Simulation summary

In experiments on TiO2 (P42/mnm), the band gap is 3.0 eV (rutile, direct). According to G0W0 with the Bethe-Salpeter equation (from r²SCAN), rutile titania (P42/mnm) has a calculated optical gap by G0W0 and the Bethe-Salpeter equation of 3.15 eV, an energy of the lowest direct exciton by G0W0 and the Bethe-Salpeter equation of 3.16 eV and a binding energy of the lowest singlet exciton on G0W0's levels of 0.23 eV.
At the r²SCAN+rVV10 level, TlBiO2Br (P4/mmm) shows a density of 8.82 g/cm³, an energy above competing phases of 1 meV/atom and a cohesive energy of 3.57 eV/atom.
According to r²SCAN+U, BiFeO4 (I41md) has a largest altermagnetic splitting of 0.49 eV, a mean altermagnetic splitting of 0.090 eV and a lead of the best altermagnetic order over the best other of 33.2 meV per magnetic atom.
At the r2SCAN level, KCu3Co4O12 (Im-3) shows a volume of 8.9 Å³/atom.
According to r2SCAN, K10Cu3O7 (P1) has a volume of 21.6 Å³/atom.
At the HSE06 level, Cs6Cd2O5 (C2/m) shows a calculated band gap of 2.65 eV.
According to HSE06, Tl4CuInTe4 (I222) has a calculated band gap of 0.65 eV.
According to r2SCAN, BaPt2Ag3 (P6/mmm) has a bulk modulus of 95 GPa.